Calculated properties

[ωB97M-V//ωB97X-D3(BJ)] gaseous Al(NH2)2, name: diamidoaluminium: r_rms (added-electron orbital, anion at its optimized geometry) = 2.1 Å
[r2SCAN+rVV10] AlCl3 adsorbed on fluorinated rutile SnO2(110), with 4.7 terminal F and 4.7 bridging F per nm², coverage 0.78 per nm², intact (remark: the gap nearly closes, so it's sensitive to the cell and method; at best metastable, as a reacted form is lower in r2SCAN+rVV10): E_def,surf = 0.26 eV, molecular deformation energy on adsorption = 0.38 eV, interaction energy of the deformed adsorbate and surface = -1.95 eV, nonlocal vdW term of the adsorption energy = -0.34 eV, ΔZPVE upon adsorption = 0.03 eV, largest harmonic wavenumber of the adsorbed species = 571 cm^-1
[ωB97X-D3(BJ)] ligand-exchange pathway from NbF₅ + TiCl₄ to NbClF₄ + TiCl₃F in the gas phase: ΔS_rxn at 298 K and 1 bar = 20.1 J/(mol K), zero-point vibrational energy contribution to the heat of reaction = 0.2 kJ mol⁻¹
[PBEsol on r2SCAN+rVV10 geometries] a free-standing (101) film of 8 cation layers cut from polar orthorhombic (Pca21) HfO2, polar axis c, with 1 × (O replaced by NH) on each face per 36 Å² cell (remark: not checked against measurements): energy of the parent bulk crystal relative to the bulk monoclinic (P21/c) phase = 60.0 meV per cation
[LAK with a full core hole on r2SCAN geometries] a-InGaZnO₄ obtained at a quenching rate of 270 K ps⁻¹, O atom (neighbours Ga at 1.78 Å (which has 3 O), Ga at 1.90 Å (4 O), In at 2.26 Å (5 O); 2.83 Å from the defect) at an O vacancy (charge +2; the missing O was bonded to 1 In, 1 Ga and 2 Zn; nearest metals In at 2.2 Å, Ga at 2.4 Å, Zn at 2.4 Å, Zn at 2.5 Å and In at 3.6 Å), 1 eV smearing, energy calibration from the experimental ZnO peak position (remark: not checked against measurements; a learned potential made the glass): O K-edge absorption cross section at the 1st of 4 peaks = 0.39 Mb, O K-edge XAS peak cross-section (peak 2 of 4) = 0.84 Mb, σ_peak (O K-edge XAS, peak 3 of 4) = 0.99 Mb, O K-edge absorption cross section at the 4th of 4 peaks = 0.43 Mb
[a collision-limit estimate on ωB97M(2)//PBE0-D3(BJ)] gas-phase reaction TiCp2I2 → TiCp2I + I (remark: not checked against measurements): log10 of an upper bound on the high-pressure rate constant in s⁻¹ at 200 °C = -4.9, log10 of an upper bound on the high-pressure rate constant in s⁻¹ at 300 °C = -1.1, log10 of an upper bound on the high-pressure rate constant in s⁻¹ at 400 °C = 1.7
[hybrid DFT (HSE06)] wurtzite Zn₀.₆₇Mg₀.₃₃O with 4.17% uncompensated vacancies on the oxygen sublattice, zero stress, one Zn₃₂Mg₁₆O₄₆ special quasirandom structure (SQS), single-domain (remark: not checked against measurements): 33 component of the piezoelectric stress tensor e = 1.23 C m⁻², 31 component of the piezoelectric stress tensor e = -0.51 C m⁻², 15 component of the piezoelectric stress tensor e = -0.35 C m⁻², effective e31 of a clamped film = -1.11 C m⁻²
[DFT-PBEsol] polar orthorhombic HfO₂ (space group 29) with cation-site Ca at 3.12% and compensating O vacancies on 1.56% of the O sublattice, (001) epitaxial film, -3% biaxial strain, alloy modeled by one Hf₃₁CaO₆₃ SQS (remark: not checked against measurements): one third of the trace of the static dielectric tensor at fixed strain = 20.3, clamped out-of-plane dielectric constant of the film (static) = 21.9, ε_∞ (mean) = 5.10, clamped static relative permittivity along a (long axis) = 17.9, strain-clamped static dielectric constant ε_bb = 21.0, κ along the polar axis c (static, fixed strain) = 21.9